A free-standing 2D crystal of monoclinic HfZrTi2S8 (C2/m) (layer count 2) was studied in HISS (remark: doubtful), where its electron effective mass equals 0.48 m₀.
Ge substituting for C in YbNi2B2C (I4/mmm) (1 in 5) was studied in OFR2, where its density of states within about 0.4 eV of the Fermi energy equals 0.356 states/eV per atom.
Ir7Ga (Fm-3m) was studied in r2SCAN+SOC, where its density of states within about 0.4 eV of the Fermi energy equals 0.815 states/eV per atom.
Within PBEsol, a neutral Ca vacancy in CaAg5 (F-43m) (24-atom cell) (remark: doubtful) is found to have a density of states within about 0.4 eV of the Fermi energy of 0.304 states/eV per atom.
monoclinic La3Cu4Zn7 (C2/m) was studied in v2-sregTM, where its density of states within about 0.4 eV of the Fermi energy equals 0.563 states/eV per atom.
trigonal La5ZrZn6Sn6 (P3) (two widely spaced dopants) was studied in HSE06 (remark: doubtful: it includes the strain energy of another functional's geometry), where its pair interaction energy E_int (negative values indicate attraction) equals -0.585 eV.
The (010) surface of monoclinic Sr3RuC4 (C2/m) (5.6 Å thick) was studied in PBEsol, where its calculated band gap Eg equals 0.0 eV.
As substituting for S (site 2 of 3) in NbW3S3Se5 (Pm) (1 in 6) was studied in LDA (remark: doubtful: it includes the strain energy of another functional's geometry), where its energy of substitution equals 2.1 eV.
tetragonal Ca4La2As3O2 (I4/mmm) was studied in r2SCAN, where its V/N equals 23 A^3/atom.
A gold-for-cobalt substitution (6-fold site) in cubic Hf4Co7Si6 (Im-3m) (substituted fraction x = 1/14) was studied in vdW-DF-cx, where its density of states within about 0.4 eV of the Fermi energy equals 0.558 states/eV per atom.
The (110) surface of orthorhombic Cd2OS (Cmc21) (3.5 Å thick) was studied in PBEsol, where its electron affinity χ equals 4.0 eV.
Within HSE06, a hydrogen-for-oxygen substitution (4-fold site) in orthorhombic Zr3GeO8 (Fmm2) (substituted fraction x = 1/16) is found to have an energy of substitution of 5.6 eV.
The (100) surface of Mn3Ni (I4/mmm) (3.5 Å film) was studied in PBEsol+SOC, where its surface energy σ equals 3.0 J/m2.
Within HSE06, the (100) surface of tetragonal ordered SnS0.2Se0.8 (I4/mmm) (8.4 Å thick) is found to have an electron affinity χ of 3.6 eV.
Within PET-OMat-S (machine-learned potential), Ca3PdIn3Ge2 (P-62m) is found to have a modulus of rigidity (Hill average) of 31.43 GPa, a Hill Young's modulus EH of 78.63 GPa, a C11 of 89.34 GPa, a C12 of 27.09 GPa, a C13 of 40.24 GPa and a C33 of 80.09 GPa.
Within r2SCAN, the (110) surface of Heusler TiPd2In (6.7 Å thick) is found to have a density of states within about 0.2 eV of the Fermi energy of 0.777 states/eV per atom.